At the a mean-field microkinetic model on rev-vdW-DF2 (worse than guessing on published processes) level, thermally activated molybdenum ALD on (110)-oriented Mo with (η6-C6H5Me)2Mo in the first half-cycle and HCOOH in the second (doses: 10 Pa for 2 s then 100 Pa for 10 s, with 5 s purges) (remark: this model missed its lab check; the model has no sink for the precursor's carbon, so any that stays limits growth; saturation is unsure, as dense layers rebuild the surface; no growth of Mo, with solid C favoured; that may be false, as this functional puts deposition too far uphill) shows a net Mo GPC at 300 °C of 0.00 atoms/nm². At the PBE0-D3(BJ)//ωB97X-D3(BJ) level, the polar dissociation of an isolated AlF(NH₂) molecule to Al(NH₂)⁺ and F⁻ by electron impact (remark: not checked against measurements) shows a thermochemical threshold Eth(0 K) of 10.01 eV. At the transition-state theory on HSE06-D3(BJ)//r²SCAN+rVV10 level, (dimethylamino)trimethylsilane adsorbed on SiO₂(101) (α-cristobalite, 4.9 single SiOH/nm²) (slab cell with a surface area of 1.63 nm²) (remark: not checked against measurements) shows an Arrhenius parameter Ea of molecular desorption at 250 °C of 0.96 eV, a log10(k_des/s⁻¹) for molecular desorption at 150 °C of 6.6, a log10(k_des/s⁻¹) for molecular desorption at 250 °C of 8.8, a log10(k_des/s⁻¹) for molecular desorption at 350 °C of 10.3 and a log10(k_des/s⁻¹) for molecular desorption at 450 °C of 11.3. According to r²SCAN+rVV10, single Ru atom on suspended single-layer InSe with one V_Se in the top face (deposited from above, final relaxed position) (remark: this method missed its lab check) has a h above the central plane of the sheet of 2.89 Å. According to r²SCAN+rVV10, a surface Ru atom (bonded to H and 9 Ru, and to B of the adsorbate; 1.2 Å below the adsorbate-free surface's top heavy atom) beside intact adsorbed BH3 on (0001) face of ruthenium with 25% of its hcp hollows filled by oxygen in a 2×2 superstructure (coverage = 0.99/nm2) (remark: at best metastable, as a reacted form is lower) has a bond length d(Ru-H) of 1.74 Å, a shortest Ru-Ru bond distance of 2.59 Å, a maximum Ru–Ru bond length of 2.72 Å and a Ru–B bond length to the adsorbate of 2.24 Å. According to r2SCAN meta-GGA, the Σ3 ATGB with boundary planes (551̄) and (117) and tilt axis [11̄0] in cubic rock-salt TiN (remark: not checked against measurements; a lower structure may exist; the cut leaves faces that lie above the crystal's plain ones) has a W_sep (work of separation) of 3.60 J/m2. According to LAK on r²SCAN geometries, Al-substituted SiGe (F-43m, Si-site dopant fraction 6.25%, dopant concentration 1.5×10²¹ cm⁻³) (ordered alloy, periodic dopants in charge state q = 0, undoped lattice parameters from r2SCAN, w/o SOC) (remark: not checked against measurements) has a ratio of doped to pristine band group velocity at the Fermi level, with supercell folding corrected for of 0.98, a retained spectral weight (unfolded band, Fermi surface) of 82 %, an Al character of the band at the Fermi surface of 5.0 % and a host band weight on the substitution site before doping (at the Fermi surface) of 2.6 %. At the RPBE on r²SCAN+rVV10 geometries level, single Ni atom on free-standing monolayer 1H-MoTe₂ with one Te of the top layer substituted by O (remark: not checked against measurements) shows an activation energy for passing through the sheet from above, starting from the landing site of 0.51 eV and an energy barrier for penetration through the sheet from below, measured from the landing site of 0.78 eV. At the a collision-limit estimate on ωB97M(2)//PBE0-D3(BJ) with Lindemann falloff level, the gas-phase reaction NiO → Ni + O (remark: not checked against measurements; a ground state's spin is unsure) shows a log k upper limit (base 10, k in s⁻¹) at 300 °C and 100 Pa N₂ of -32.6. According to LC-ωPBE-D3(BJ)/SMD//B3LYP-D4, Si–Si scission by H2O(l) at SiHF-Si in a Si(100) cluster model (edge site, H-terminated Si10 cage) (associative route in pure H₂O, 3 explicit waters in addition to the reactants) (remark: this method missed its lab check) has a ΔG of the reactant complex vs. separated reactants (25 °C) of 23.6 kJ/mol, a G_rel of the 1st TS (Si–O formation with 2-fold H transfer, 25 °C, separated reactants as reference) of 61.9 kJ/mol, a relative free energy ΔG of the adduct IM1 at 25 °C (separated reactants taken as zero) of 59.4 kJ/mol, a relative Gibbs energy of TS2 (Si-Si cleavage, 25 °C, separated reactants = 0) of 91.5 kJ/mol, a G(INT2) − G(separated reactants) at 25 °C (bond broken, new group on the center) of 83.2 kJ/mol and a G_rel of the 3rd TS (2 H transfers, T = 25 °C, separated reactants as reference) of 83.8 kJ/mol. At the r²SCAN-D4//ωB97X-D3(BJ) level, the gas-phase dissociation GaMe2I → GaMe2 + I (remark: not checked against measurements) shows a BDE at 0 K of 3.42 eV. At the ωB97M-V//ωB97X-D3(BJ) level, the gas-phase dissociation Pt(CO)2(NCMe)⁻ (in loosely held pieces) → Pt(CO)(NCMe)⁻ + CO (NCMe: acetonitrile) (remark: not checked against measurements) shows an E_diss at 0 K of 1.18 eV. At the transition-state theory on ωB97M-V//r²SCAN+rVV10 level, the ligand transfer F* + SiHCl(CH3)2 → Cl* + SiHF(CH3)2, which hands Cl to a top Al atom (originally bonded to 4 F and 2 O) on amorphous AlOF model (A = 1.39 nm² per surface cell) (remark: r2SCAN+rVV10 missed its lab check on barriers; one site of one small amorphous model; the starting site has a lower form) shows a log10 of the rate per vacant site in s⁻¹ for barrier crossing from the gas phase, 1 Torr and 150 °C of -3.9, a log10 of the rate per vacant site in s⁻¹ for barrier crossing from the gas phase, 1 Torr and 250 °C of -3.0, a log10 of the rate per vacant site in s⁻¹ for barrier crossing from the gas phase, 1 Torr and 350 °C of -2.4, a base-10 logarithm of the forward rate constant in s⁻¹ at 150 °C, with the adsorbed state as the initial state of -0.5, a base-10 logarithm of the forward rate constant in s⁻¹ at 250 °C, with the adsorbed state as the initial state of 2.0 and a base-10 logarithm of the forward rate constant in s⁻¹ at 350 °C, with the adsorbed state as the initial state of 3.6. According to r2SCAN meta-GGA, Moᵢ in B-niobium pentoxide in C2/c has a closest molybdenum–oxygen distance, charge state +6 of 1.76 Å, a closest molybdenum–oxygen distance, charge state +1 of 1.99 Å and a closest molybdenum–oxygen distance, charge state 0 of 2.03 Å. According to HSE06 hybrid DFT, polar orthorhombic (Pca21) Hf0.5Zr0.5O2 with La on 6.25% of the cation sites and F on 3.12% of the anion sites (stress-free, one quasi-random Hf15Zr15La2O62F2 cell, single domain, axis 1 the long one and 3 along the polarization as counted from fluorite) (remark: not checked against measurements) has an elastic modulus C44 of 87 GPa, an elastic modulus C55 of 73 GPa and an elastic modulus C66 of 112 GPa. According to HSE06 on r²SCAN geometries, an O atom (bonded to 4 In; 3.29 Å from the defect) at an O vacancy holding two H (charge +2; as one H on metal and a hydroxyl; the missing O was bonded to 4 In; nearest metals In at 2.1 Å, In at 2.5 Å, In at 2.8 Å, In at 2.9 Å and In at 3.5 Å) in amorphous In2O3 (remark: such values missed their lab check; a learned potential made the glass) has a ¹⁷O NMR quadrupolar coupling parameter C_Q of -2.37 MHz. According to rev-vdW-DF2//r²SCAN+rVV10, the reaction HCl(g) → Cl(surface) + 1/2 H2(g) on Cl-adsorbed Ge(100) (θ = 1.6 Cl/nm², clean starting surface: p(2×2), buckled dimers) (A = 1.28 nm² per surface cell) (remark: r2SCAN+rVV10 missed its lab check on metals) has a ΔEr averaged over coverage from 0 to this value of -1.16 eV. At the ωB97M-V/C-PCM//B3LYP-D4 level, Si-Si bond cleavage in Si(OH)₃-SiH₃ (a cluster model of silicon) by H₂F₃⁻ in aqueous solution (associative attack at 1 molar etchant, with 3 more water molecules included explicitly) (remark: this method missed its lab check; the change with temperature is unreliable) shows a log10 of the Eyring rate constant per bond (s⁻¹) at 80 °C and 1 M etchant of 3.2. According to HSE06 hybrid DFT, a nearest-neighbor Al(Sn)–V(O) pair in cassiterite (tin dioxide) (charge +2, spin 1/2, about Cs symmetry, nucleus: Sn with 6 O at 2.02 to 2.26 Å, 2.26 Å from the atom with the most spin) has a spin density integrated over the atom's Voronoi cell of -0.005 electrons, a Ns↑ − Ns↓ in the atom's PAW sphere of -0.002 electrons, a p contribution to the site's PAW-sphere spin magnetisation of -0.005 electrons and a Nd↑ − Nd↓ in the atom's PAW sphere of -0.002 electrons. At the HSE06 on r²SCAN geometries level, an In atom (bonded to 4 O; 3.48 Å from the defect) at interstitial H (charge +1; as a hydroxyl; nearest metals Ga at 2.5 Å, In at 2.5 Å, In at 2.5 Å, Zn at 2.7 Å and In at 3.3 Å) in amorphous indium gallium zinc oxide with an atomic ratio of In:Ga:Zn = 4:1:1 (remark: such values missed their lab check, which had only other elements; a learned potential made the glass; the sign means little, as η is near 1) shows a C_Q (e²qQ/h) of ¹¹⁵In of -151 MHz. At the r2SCAN meta-GGA level, a Zn atom (bonded to 4 O; 3.78 Å from the defect) at an O vacancy (charge 0; the missing O was bonded to 1 In, 1 Ga and 2 Zn; nearest metals Ga at 1.7 Å, Zn at 1.7 Å, Zn at 1.9 Å, In at 2.8 Å and Ga at 3.5 Å) in amorphous indium gallium zinc oxide with an atomic ratio of In:Ga:Zn = 1:3:6 (remark: such values missed their lab check; a learned potential made the glass) shows a ⁶⁷Zn NQCC (C_Q) of 16.7 MHz and a quadrupolar asymmetry parameter ηQ of 0.22. At the r²SCAN on HSE06 geometries level, Si(N) in β-silicon nitride in P6₃/m (charge +2, spin 1/2, on the N site with 3 Si at a mean 1.73 Å, about C1 symmetry, nucleus: Si with 3 N at 1.70 to 1.72 Å and 1 Si at 2.22 Å, 2.22 Å from the atom with the most spin) shows a spin density integrated over the atom's Voronoi cell of 0.030 electrons. At the optB88-vdW//rev-vdW-DF2 level, I loss from TiI₄* to give TiI₃* and I* on the Si-terminated (210) facet of TiSi (axis convention b < c < a) (remark: this method puts whole depositions too far uphill) shows a reaction energy at infinite separation of the adsorbed species of -0.19 eV. At the ωB97M-V//ωB97X-D3(BJ) level, the gas-phase ion-pair formation e⁻ + SnCl2(OH) → SnCl2⁺ + OH⁻ + e⁻ (remark: not checked against measurements) shows a thermochemical threshold Eth(0 K) of 10.07 eV.